Computed values

rVV10 run on Hf2ZrS2Se4 (C2/m) finished: bulk modulus = 36 GPa
DFT-PBEsol run on CdHg2S3 (Cc) finished: bulk modulus = 61 GPa
PET-MAD-S 1.6 (machine-learned potential) run on TaNbTi2C3 (R3m) (remark: doubtful: the cell is unstable against strain in DFT) finished: bulk modulus = 194 GPa
SevenNet-l3i5+D3(BJ) (machine-learned potential) run on ScGaAl2N4 (Cm) finished: bulk modulus = 179 GPa
GFN1-xTB (tight binding) run on PbSi5C6 (Pmm2) finished: bulk modulus = 187 GPa
MACE-MPA-0 (machine-learned potential) run on Ta4AuC2S (P-6m2) (remark: doubtful: it relaxed to a cell whose proportions differ from the given one's by over 8%) finished: bulk modulus = 189 GPa
PET-OMat-S (machine-learned potential) run on Pb2CdSnS4 (R3m) finished: bulk modulus = 56 GPa
DFT-HSE06 run on RuCuZn2 (Fm-3m) finished: bulk modulus = 157 GPa
DFT-PBEsol run on Ni5SiAs (P4/mmm) finished: bulk modulus = 206 GPa
PET-OMAD-S (machine-learned potential) run on SrCaAuAl (Amm2) finished: bulk modulus = 32 GPa
PET-MAD-S 1.6 (machine-learned potential) run on NaBiTe2 (R3m) finished: bulk modulus = 28 GPa
DFT-PBEsol run on Ba2AuO2Br (R-3m) finished: bulk modulus = 46 GPa
PET-OMAD-S (machine-learned potential) run on Ca4NBiTe (Cmcm) finished: bulk modulus = 45 GPa
MEAM (force field) run on V5Ni (P2/m) finished: bulk modulus = 177 GPa
PET-OMAD-S (machine-learned potential) run on Ag3CuAl4 (P4/mmm) finished: bulk modulus = 107 GPa
PET-OMAD-S (machine-learned potential) run on cotunnite (PbCl2), P = 2 GPa finished: bulk modulus = 40 GPa [experimental value: PbCl2 (Pnma) at ambient pressure: bulk modulus 34 GPa]